First-principles data

clean Ru(0001), tetrakis(tert-butoxo)hafnium adsorbed on a full inhibitor layer of butanal (bound by butanal → C4H7O* + ½ H2; 3.8 per nm²), less one molecule per cell,, slab cell with a surface area of 1.57 nm²
functional: transition-state theory on rev-vdW-DF2//r2SCAN+rVV10
remark: not checked against measurements; the inhibitors move aside, over an unknown barrier; with estimated vibrations
Arrhenius activation energy E<sub>a</sub>,des for desorption of the intact molecule, T = 250 °C: 0.89 eV
log10[k<sub>des</sub>,mol (s⁻¹)] at 150 °C: 10.3
log10[k<sub>des</sub>,mol (s⁻¹)] at 250 °C: 12.3

a-SiO<sub>2</sub> (4.1 OH/nm²), RuO4 adsorbed on a full inhibitor layer of butanoic acid (bound by nPrCOOH + OH* → C4H7O2* + H2O; 3.4 per nm²), less one molecule per cell,, slab cell with a surface area of 1.45 nm²
functional: transition-state theory on optB88-vdW//r2SCAN+rVV10
remark: not checked against measurements; one patch of a glass that a learned potential made; the slab has a lower form; with estimated vibrations
Arrhenius activation energy E<sub>a</sub>,des for desorption of the intact molecule, T = 250 °C: 0.46 eV
log10[k<sub>des</sub>,mol (s⁻¹)] at 150 °C: 9.9
log10[k<sub>des</sub>,mol (s⁻¹)] at 250 °C: 10.9
log10[k<sub>des</sub>,mol (s⁻¹)] at 350 °C: 11.6